Computed values

formula  symmetry  functional  mixing energy relative to InAs and InSb in the F-43m structure [meV per atom]
ordered InSb0.5As0.5  P-4m2, #115  PBE+D3(BJ)  20.44